Calculated properties

Crystal & Symmetry & Case & Functional & Remark & Result \\
\hline
Si$_3$N$_4$ with an overlayer of SiO$_2$ (model 2) & - & N atom (bonded to 3 Si at 1.75 to 1.79 Å; 1.8 Å from the defect's centre; 1.3 Å into the amorphous Si3N4 from the interface) at a Si dangling bond (backed by three N) (charge 0; spin moment 1 μB; 2.4 Å into the amorphous Si3N4 from the interface) in a stack & r²SCAN ΔSCF on HSE06 geometries & atoms' shifts narrowly missed their lab check; one small model of the interface; the mean of any spin-split line & N 1s binding energy shift relative to the average inside the defect-free amorphous Si$_3$N$_4$ 0.31 eV \\
OH-terminated α-cristobalite SiO$_2$(101) bearing 4.9 single Si–OH groups per square nanometer & - & N atom (in C6H19GaN3; bonded to H, 2 C and Ga; donating an H bond to O) of reacted Ga(NMe2)3 (turned into C6H19GaN3 (with H from the slab, on O)), coverage 0.61 × 10¹⁴ cm⁻² & PBEsol ΔSCF on r²SCAN+rVV10 geometries & not checked against measurements; other products may be lower & core-level N 1s binding-energy shift (relative to N bonded to 2 C and Ga in gaseous Ga(NMe2)3) 2.70 eV \\
Si$_3$N$_4$/GaN structure with polar interfaces & - & N atom (bonded to 3 Si at 1.74 to 1.78 Å; 2.9 Å from the defect's centre; 4.2 Å into the amorphous Si3N4 from the interface at the Ga face (0001) of GaN) at an N vacancy (charge 0; spin moment 1 μB; 5.1 Å into the amorphous Si3N4 from the interface at the Ga face (0001) of GaN) in a stack & r²SCAN ΔSCF on HSE06 geometries & atoms' shifts narrowly missed their lab check; one small model of the interface; the mean of any spin-split line; includes a wider rearrangement of the stack; atoms move off their sites; includes this model's interface dipole & N 1s binding energy shift referenced to the average in the interior of defect-free GaN 0.08 eV \\
diamond cubic silicon & - & N-vacancy complex (V$_{Si}$–N$_{Si}$), charge +1, atom: N with 3 Si at 1.84 Å, part of the defect & PBEsol ΔSCF on r²SCAN geometries & such values missed their lab check; one k-point can split like atoms by about 0.3 eV & N 1s BE shift referenced to the nitrogen-on-silicon defect with charge -1 0.75 eV \\
TiN(001)/a-HfO$_2$/TiN(001) (+5.2 O/nm²) & - & N atom (bonded to 5 Ti at 2.05 to 2.18 Å; 3.4 Å from the defect's centre; in the electrode's outer plane) at Mg on Hf's site (3.1 Å into the amorphous HfO2 from the electrode's outer plane) in a stack & r²SCAN ΔSCF & atoms' shifts narrowly missed their lab check; one small model of the interface; the stack has a lower, rebuilt form & N 1s CLS vs. the same atom with the defect absent -0.24 eV \\
Al2O3 on GaN(0001) & - & N atom (bonded to 3 Ga at 1.94 to 1.98 Å and 1 Al at 1.99 Å; 2.4 Å from the defect's centre; 0.7 Å into the GaN from the interface at the N face (000-1) of GaN) at interstitial H (charge -1; 2.2 Å into the GaN from the interface at the N face (000-1) of GaN) in a stack & HSE06 ΔSCF & atoms' shifts narrowly missed their lab check; one small model of the interface; the glass has partly ordered & N 1s binding energy shift referenced to the average in the interior of defect-free GaN -0.98 eV \\
Si$_3$N$_4$/Al$_{0.25}$Ga$_{0.75}$N structure with polar interfaces & - & N atom (bonded to 1 Al at 1.89 Å and 3 Ga at 1.95 to 1.96 Å; 5.9 Å into the Al0.25Ga0.75N from the interface at the N face (000-1) of Al0.25Ga0.75N) in a stack & r²SCAN ΔSCF on HSE06 geometries & atoms' shifts narrowly missed their lab check; one small model of the interface & N 1s core-level shift with respect to the mean binding energy in the Al$_{0.25}$Ga$_{0.75}$N interior -0.02 eV \\
monoclinic ZrO2 & P21/c & N on O's site next to interstitial H, charge +2, on the O site with 3 Zr at 2.05 to 2.16 Å, atom: N with 1 H at 1.02 Å, 1 O at 1.48 Å and 2 Zr at 2.18 to 2.30 Å, part of the defect & PBEsol ΔSCF on r²SCAN geometries & such values missed their lab check & N 1s BE shift referenced to the nitrogen-on-oxygen defect with charge -1 4.20 eV \\
pristine Ru(0001) & - & N atom (bonded to H and 2 C, and to Ru of the surface) of intact adsorbed HNMe2, coverage 0.99 × 10¹⁴ cm⁻² & PBEsol ΔSCF on r²SCAN+rVV10 geometries & not checked against measurements & core-level N 1s binding-energy shift (relative to N bonded to H and 2 C in gaseous HNMe2, after adding the adsorbate-free surface's work function) 0.13 eV \\
SiO2 on the polar faces of GaN & - & N atom (bonded to 3 Ga at 1.84 Å; 0.0 Å from the defect's centre; 1.0 Å into the GaN from the interface at the N face (000-1) of GaN) at an N dangling bond (backed by three Ga) (charge -1; 1.0 Å into the GaN from the interface at the N face (000-1) of GaN) in a stack & r²SCAN ΔSCF on HSE06 geometries & atoms' shifts narrowly missed their lab check; one small model of the interface & N 1s CLS vs. the same atom with the defect absent -2.63 eV \\
hydroxylated monoclinic HfO$_2$ ($\bar{1}$11) facet with 2.3 terminal OH and 2.3 μ-OH groups per nm² & - & N atom (bonded to 2 H and N, and to Hf of the surface; donating an H bond to O) of intact adsorbed N2H4, coverage 0.76 × 10¹⁴ cm⁻² & r²SCAN ΔSCF on r²SCAN+rVV10 geometries & not checked against measurements & N 1s BE shift (reference: N attached to N and 2 H in N$_2$H$_4$ vapor) -0.33 eV; ΔBE_initial-state(N 1s) vs. N bonded to 2 H and N in N$_2$H$_4$(g) 1.55 eV; core-hole screening contribution to the N 1s binding energy shift with respect to N bound to 2 H and another N in gaseous N$_2$H$_4$ -1.88 eV \\
wurtzite ZnO & P63mc & F on O's site next to N on O's site, charge 0, atom: N with 4 Zn at 1.88 to 1.94 Å, part of the defect & r²SCAN ΔSCF & such values missed their lab check & N 1s BE shift referenced to the nitrogen-on-oxygen defect with charge -1 0.59 eV; initial-state term of ΔE$_B$(N 1s) (reference: N on the O site, defect charge -1) 0.57 eV; core-hole screening contribution to the N 1s binding-energy shift with respect to substitutional N_O with charge -1 0.02 eV \\
pristine Cu(111) & - & N atom (in C6H6N; bonded to H and C, and to 2 Cu of the surface) of the adsorbed product of the step aniline → NHPh* + H* (aniline dissociates at a bond to H), coverage 1.14 × 10¹⁴ cm⁻² & PBEsol ΔSCF on r²SCAN+rVV10 geometries & not checked against measurements; the product may have lower forms & core-level N 1s binding-energy shift (relative to N bonded to 2 H and C in gaseous aniline, after adding the adsorbate-free surface's work function) -2.40 eV \\
Si$_3$N$_4$/Si(111) stack & - & N atom (bonded to 3 Si at 1.72 to 1.79 Å; 0.0 Å from the defect's centre; 5.1 Å into the amorphous Si3N4 from the interface) at an N dangling bond (backed by three Si) (charge -1; 5.1 Å into the amorphous Si3N4 from the interface) in a stack & PBEsol ΔSCF on HSE06 geometries & atoms' shifts narrowly missed their lab check; one small model of the interface & N 1s binding energy shift relative to the average inside the defect-free amorphous Si$_3$N$_4$ -0.60 eV; initial-state (IS) core-level shift ΔE$_{IS}$ of N 1s, with the mean binding energy inside the defect-free amorphous Si$_3$N$_4$ taken as zero -0.53 eV; N 1s CLS, screening part (ref. mean line inside defect-free a-Si$_3$N$_4$) -0.07 eV \\
wurtzite AlN & P63mc & C on Al's site, charge -1, atom: N with 1 C at 1.59 Å and 3 Al at 1.91 to 1.93 Å, 1.6 Å from the defect & r²SCAN ΔSCF & such values missed their lab check & binding-energy shift of the N 1s photoemission peak from its position in the defect-free material 0.11 eV; initial-state N 1s binding-energy shift with respect to the pristine crystal 0.37 eV; final-state contribution to the N 1s core-level shift relative to the perfect crystal -0.26 eV \\
amorphous Si$_3$N$_4$ slab terminated by NH$_2$ (4.3 nm⁻²) and NH (4.3 nm⁻²) & - & N atom (bonded to 2 C and Zr, and to Si of the surface) of intact adsorbed Zr(NMe2)4, coverage 0.86 × 10¹⁴ cm⁻² & PBEsol ΔSCF on r²SCAN+rVV10 geometries & not checked against measurements; one small patch, and a learned potential made the glass; the surface is metastable, as it has a lower form; partly dissociated, with a bond stretched by over 18%; a bond of the surface opens & N 1s core-level shift relative to N bonded to 2 C and Zr in gas-phase Zr(NMe2)4 0.52 eV \\